Simulation summary

Task: estimate the r²SCAN+U result for Nb<sub>3</sub>TiO<sub>6</sub> (#148).
Answer: energy offset between the first and second valence bands 0.35 eV